crystal  space group  system  theory  result  lab value
trigonal MgHgO₂  P3m1  -  PBEsol  lattice parameter a 3.371 Å; lattice parameter c 5.828 Å; ρ 7.436 g/cm³; mean NN distance 2.028 Å; mean interatomic distance between magnesium and its 4 nearest neighbouring atoms 2.003 Å  -
fcc palladium  -  -  PBE  lattice parameter a 3.942 Å; ρ 11.54 g/cm³; mean NN distance 2.787 Å; mean interatomic distance between palladium and its 12 nearest neighbouring atoms 2.787 Å  a = 3.89 Å (cubic), density = 12 g/cm³ (at STP)
tantalum disulfide (TaS₂)  -  nanosheet, bilayer, parallel stacking, S over S  PBE+D3(BJ)  lattice parameter a 3.307 Å; mean NN distance 2.470 Å; vertical distance between the top and bottom atoms 9.623 Å; distance between the centres of the two layers 6.480 Å  -
InGaSSe  -  nanosheet  PBE+D3(BJ)  lattice parameter a 3.799 Å; mean NN distance 2.514 Å; vertical distance between the top and bottom atoms 5.051 Å  -